Calculated properties

ωB97M-V//r2SCAN+rVV10 predicts that the etch step (*Si)SiCl3 + Cl2(g) → *SiCl + SiCl4(g) (Cl2 breaking the last Si-Si back bond; once the site has reacted with 2 HCl) on Si(100)-(2×1), with one H on each dimer atom (1.18 nm² cell) (remark: not checked against measurements; a ligand bridges two atoms, which the equation doesn't show; other bonds change too) has a reaction energy (from the separated reactants to the separated products) of -1.20 eV.

rev-vdW-DF2 predicts that the reaction Ru(tmm)(CO)2* → Ru(tmm)(CO)* + CO* on Al-terminated RuAl(100) (tmm: trimethylenemethane) (remark: this method puts whole depositions too far uphill; a bond is so stretched that an adsorbate may be little more than its pieces) has a reaction energy (each species adsorbed separately) of 1.07 eV.

rev-vdW-DF2 gives the reaction SiH4* + Cl* → SiH3* + HCl* on Mo/Si-terminated tetragonal MoSi2(110) (remark: not checked against measurements) a reaction energy (each species adsorbed separately) of 1.20 eV.

RPBE//rev-vdW-DF2 gives the fragmentation of adsorbed SiH3SiH2 into SiH3 and SiH2 adspecies on Si-terminated Mo5Si3(110) (remark: not checked against measurements) a reaction energy (each species adsorbed separately) of -0.50 eV.

optB88-vdW//r2SCAN+rVV10 gives the reaction [C2H3O2]* + HfCl4 → Cl* + [C2H3O2]HfCl3* at a full inhibitor layer of acetic acid (bound by AcOH + OH* → C2H3O2* + H2O; 4.1 per nm²), less one molecule per cell, on amorphous MoO3 with 4.1 OH per nm² (a model of molybdenum's native oxide) (1.46 nm² cell) (remark: not checked against measurements; a structure isn't fully relaxed; one patch of a glass that a learned potential made; other bonds change too; the reference layer relaxed to a lower form) a reaction energy (from the separated reactants to the adsorbed products) of -1.31 eV.

RPBE//rev-vdW-DF2 predicts that the reaction N(CH3)2* → CH3NCH2* + H* on N/Ti-terminated TiN(100) (remark: not checked against measurements) has a reaction energy (each species adsorbed separately) of 1.11 eV.

rev-vdW-DF2 gives the reaction CH2CHCO* → CH2CCO* + H* on Rh(111) (remark: not checked against measurements) a reaction energy (each species adsorbed separately) of 0.21 eV.

RPBE//rev-vdW-DF2 gives the fragmentation of adsorbed SiH2CH3 into CH3 and SiH2 adspecies on Si-terminated NiSi2(111) (remark: not checked against measurements) a reaction energy (each species adsorbed separately) of 0.05 eV.

RPBE//rev-vdW-DF2 predicts that CH3Cl* → CH3* + Cl* on the Si-terminated TaSi2(10-12) surface (remark: not checked against measurements) has a reaction energy (each species adsorbed separately) of -1.59 eV.

rev-vdW-DF2 gives the surface step CH2C(C)CH2* + O* → CH2C(C)CH* + OH* on the (10-11) face of ruthenium (remark: not checked against measurements) a reaction energy (each species adsorbed separately) of 0.44 eV.

r2SCAN+rVV10//rev-vdW-DF2 predicts that the reaction AlH(CH3)Cl* → Al(CH3)Cl* + H* on Al/Sc-terminated Al3Sc(111) (remark: this method puts whole depositions too far uphill) has a reaction energy (each species adsorbed separately) of -0.44 eV.

RPBE//rev-vdW-DF2 predicts that CH2NHC* → CH2NC* + H* on the Si-terminated CoSi2(111) surface (remark: not checked against measurements) has a reaction energy (each species adsorbed separately) of 0.35 eV.

r2SCAN+rVV10 predicts that the etch step (*Ge)2SiCl2 + HCl(g) → (*Ge)SiCl3 + *GeH (HCl breaking the Si-Ge back bond; once the site has reacted with 1 Cl2) on Si0.5Ge0.5(100)-(2×1):Cl (one Cl per dimer atom) (at the Si atom initially bonded to two Cl (2.03, 2.09 Å) and two Ge (2.37, 2.43 Å), 2.37 Å bond cleaved, 1.22 nm² surface cell) (remark: not checked against measurements; includes the strain of a crowded layer; one random arrangement of the alloy; other bonds change too) has a reaction energy (from the separated reactants to the product) of 0.00 eV.

rev-vdW-DF2 predicts that the surface step CH2CCH* + O* → CH2CC* + OH* on the (211) face of iridium (remark: not checked against measurements) has a reaction energy (each species adsorbed separately) of -0.12 eV.

RPBE//r2SCAN+rVV10 gives the etch step *Pt + *O → PtO(g) (the Pt is an adatom, and takes O from the terrace) on Pt(111) with a terrace O coverage of 0.9 nm⁻² (surface unit cell of 1.07 nm²) (remark: not checked against measurements; its electronic state is in doubt; the product is barely a minimum) a reaction energy (to the adsorbed products, before desorption) of 0.43 eV.

r2SCAN+rVV10 gives the reaction Si-H + HF → Si-F + H2 of one molecule with one Si-H bond in hydrogenated amorphous silicon carbonitride (SiCN:H) with 39% H (modelled as Si36N22C28H54) (at one 1.5 Å bond picked for a low transition state, with the attacked Si bonded to 1 H, 2 N and 1 C, and the leaving H to 1 Si) (remark: this method missed its lab check on reaction energies; the glass is a bond-switching model) a reaction energy (from the free gas and the empty glass, with the by-product removed to the gas, negative if favourable) of -1.65 eV.